Simulation summary

Within DFT (r2SCAN), the (102) surface of Ru2ThP2 (No. 62) is found to have a surface energy of 1.80 J/m2.
Ni4Co5 (No. 139) was studied in DFT (r2SCAN), where its shear modulus equals 100 GPa and its Young's modulus equals 261 GPa.
Al3BC (No. 194) was studied in DFT (r2SCAN), where its density equals 2.80 g/cm³, its energy above competing phases equals 167 meV/atom, its cohesive energy equals 4.95 eV/atom and its states at Fermi level equals 0.11 per eV per atom.
Mo3W2Si3 (No. 87) was studied in DFT (r2SCAN), where its bulk modulus equals 270 GPa.